compound & space group & case & method & cleaving energy [J/m^2] \\
\hline
Sb$_{2}$S$_{3}$ & C2/m, monoclinic & sheet, 2 layers & PBE+D3(BJ) & 0.31 \\